Compound	System	Functional	Remark	εr^S (static, mean)	Clamped out-of-plane dielectric constant of the film (static)	Direction-averaged optical permittivity	Static dielectric constant along the long a axis at fixed strain	Static relative permittivity εr along the b axis at constant strain	Static dielectric tensor component ε33 at fixed strain, with 3 along the polar axis c
polar orthorhombic (Pca21) HfO2 with Mg on 3.12% of the cation sites and compensating vacancies on 1.56% of the O sites	(111) film at -1% biaxial strain, one quasi-random Hf31MgO63 cell	DFT (r2SCAN)	not checked against measurements	20.8	21.8	4.64	18.5	22.1	21.7